{"compound": "strontium sulfate", "space_group": "P2_1/c", "method": "HSE06 hybrid DFT", "calculated band gap Eg [eV]": 8.0}
{"compound": "WAs2O7", "space_group": "P1", "system": "neutral O vacancy defect (VO)", "method": "r2SCAN+U", "vacancy-induced Δμ_tot [μ_B]": 0.00}
{"compound": "BiZnAsO6", "space_group": "P-31c", "method": "r2SCAN meta-GGA", "calculated density [g/cc]": 7.50, "energy relative to the most stable decomposition products [meV per atom]": 151, "cohesion energy [eV atom⁻¹]": 3.80}
{"compound": "TiSn2O6 (titanium tin oxide)", "space_group": "Pbcn", "method": "r2SCAN+rVV10", "E_form [eV atom⁻¹]": -2.4}
{"compound": "(113) NaCa3AlAs2Se2 surface", "space_group": "P2/m", "method": "r2SCAN+rVV10", "surface energy γ [J/m^2]": 0.6}
{"compound": "Ti2Nb21S43 (titanium niobium sulfide)", "space_group": "R3", "method": "r2SCAN+rVV10", "E_form [eV atom⁻¹]": -1.3}
{"compound": "YSiTe3", "space_group": "R-3", "method": "a fit to the RPA's screening (on r2SCAN's bands)", "inverse screening length μ [Å⁻¹]": 1.17}
{"compound": "tin tungstate", "space_group": "P2_1/c", "method": "r2SCAN meta-GGA", "ion-clamped dielectric constant": 5.31, "lowest Γ-point optical vibrational wavenumber [cm-1]": 36, "maximum phonon frequency ω_max at Γ (with NAC) [cm-1]": 895}
{"compound": "MgWN2 (magnesium tungsten nitride)", "space_group": "P2_1/m", "method": "r2SCAN meta-GGA", "calculated density [g/cc]": 9.82, "energy relative to the most stable decomposition products [meV per atom]": 240, "cohesion energy [eV atom⁻¹]": 5.65, "density of states at the Fermi level [per eV per atom]": 0.23}
{"compound": "Ca5Mg4(AsO4)6", "space_group": "I4_122", "method": "r2SCAN meta-GGA", "mean atomic volume [Å^3/atom]": 12}
{"compound": "CsSc3Zr2N6", "space_group": "P63/mmc", "method": "r2SCAN meta-GGA", "calculated density [g/cc]": 5.49, "cohesion energy [eV atom⁻¹]": 6.19}
{"compound": "Sr5Bi2Te2 (strontium bismuth telluride)", "space_group": "R3", "method": "r2SCAN+rVV10, harmonic", "min ω_opt(Γ) (r2SCAN, < 0 if imaginary) [cm-1]": 42, "highest q = 0 phonon frequency from the analytic part of the r2SCAN dynamical matrix [cm-1]": 140, "lowest cell-doubling phonon frequency (r2SCAN, negative if imaginary) [cm-1]": 26, "frequency of the leading phonon instability in r²SCAN (negative, 0 if no mode is unstable) [cm-1]": 0, "highest phonon frequency calculated with r2SCAN [cm-1]": 150, "average phonon frequency (r2SCAN) [cm-1]": 90}